| Compound | Case | Theory | Remark | ΔE_elec of reaction [eV] | Free energy change of the reaction at 200 °C, 1 bar of each gas [eV] | Free energy change of the reaction at 300 °C, 1 bar of each gas [eV] | Free energy change of the reaction at 400 °C, 1 bar of each gas [eV] |
|---|---|---|---|---|---|---|---|
| W(s) formation from W(C₆H₆)₂(g) and 6 HCHO(g) with 6 C₂H₂(g), 6 CO(g) and 6 H₂(g) as by-products | - | rev-vdW-DF2 | this method missed its lab check, putting depositions too far uphill | 14.29 | 4.93 | 3.30 | 1.65 |
| reaction Cu(acac)2(g) → Cu(s) + 3/2 Hacac(g) + 1/2 CH2CO(g) + 1/2 C2H2(g) + 1/2 CO(g) | Hacac: acetylacetone (enol), acac: acetylacetonate | r2SCAN+rVV10//rev-vdW-DF2 | this method missed its lab check, putting depositions too far uphill | 2.09 | 0.34 | 0.02 | -0.30 |
| reaction Co(acac)2(g) + 0.6735 SiH(CH3)3(g) → Co(s) + 0.6735 Si(CH3)3(OC(CH3)(CHC(CH3)(O)))(g) + 0.9388 CHCCHCO(g) + 6/7 CO2(g) + 2.02 CH4(g) | acac: acetylacetonate | RPBE//rev-vdW-DF2 | this method missed its lab check, putting depositions too far uphill | 1.05 | -1.40 | -1.87 | -2.33 |
| reaction Pt(acac)2(g) + 5 H2(g) → Pt(s) + 4 CO(g) + 6 CH4(g) | acac: acetylacetonate | rev-vdW-DF2 | this method missed its lab check, putting depositions too far uphill | -1.25 | -4.36 | -5.05 | -5.72 |
| the reaction MoCp(CO)2(NO)(g) + 3/2 HCHO(g) → Mo(s) + 3/2 C2H2(g) + HCN(g) + 9/2 CO(g) + 2 H2(g) | - | RPBE//rev-vdW-DF2 | this method missed its lab check, putting depositions too far uphill | 6.19 | 0.91 | -0.04 | -0.99 |
| overall reaction 5 Ti(C₆H₆)₂(g) + 3 Si₂H₆(g) → Ti₅Si₃(s) + 10 C₆H₆(g) + 3 H₂(g) + 3 SiH₄(g) | - | RPBE//rev-vdW-DF2 | this method missed its lab check, putting depositions too far uphill | -8.64 | -13.27 | -14.22 | -15.16 |
| reaction CoH(PF3)4(g) + Si2H6(g) → CoSi2(s) + 4 PF3(g) + 7/2 H2(g) | - | RPBE//rev-vdW-DF2 | this method missed its lab check, putting depositions too far uphill | 0.06 | -3.84 | -4.56 | -5.29 |
| reaction Ni(tmeda)Cl2(g) + 2/7 O2(g) → Ni(s) + 6/7 tmeda(g) + 2/7 HCN(g) + 4/7 CO(g) + 2 HCl(g) | tmeda: tetramethylethylenediamine | optB88-vdW//rev-vdW-DF2 | this method missed its lab check, putting depositions too far uphill | 1.04 | -1.16 | -1.55 | -1.94 |
| reaction Rh(acac)(CO)2(g) + 3 HCOOH(g) → Rh(s) + 10 CO(g) + 13/2 H2(g) | acac: acetylacetonate | rev-vdW-DF2 | this method missed its lab check, putting depositions too far uphill | 11.88 | 1.72 | -0.01 | -1.74 |
| reaction 2 NiCp2(g) + 3/2 [AlCl3]2(g) + 13/2 H2(g) → Ni2Al3(s) + 4 CpH(g) + 9 HCl(g) | - | rev-vdW-DF2 | this method missed its lab check, putting depositions too far uphill | 5.95 | 3.87 | 3.38 | 2.92 |
| reaction Ru(cymene)(chd)(g) + 43/3 O3(g) → Ru(s) + 16 CO2(g) + 11 H2O(g) | chd: 1,3-cyclohexadiene, cymene: p-cymene | r2SCAN+rVV10//rev-vdW-DF2 | this method missed its lab check, putting depositions too far uphill | -113.36 | -120.73 | -122.39 | -124.01 |
| the reaction Ru(tmm)(CO)3(g) + Al(C2H5)3(g) → RuAl(s) + 5/2 CH3CCH(g) + 5/4 C2H4(g) + 3 CO(g) + 3 H2(g) | tmm: trimethylenemethane | RPBE//rev-vdW-DF2 | this method missed its lab check, putting depositions too far uphill | 6.58 | 0.47 | -0.61 | -1.68 |
| reaction Cu(hfac)(vtms)(g) + 2 Al(CH3)3(g) → CuAl(s) + Al(hfac)(CH3)2(g) + vtms(g) + 1/2 CH3CCH(g) + 5/2 CH4(g) | hfac: hexafluoroacetylacetonate, vtms: vinyltrimethylsilane, SiC5H12 | r2SCAN+rVV10//rev-vdW-DF2 | this method missed its lab check, putting depositions too far uphill | -2.77 | -3.67 | -3.86 | -4.04 |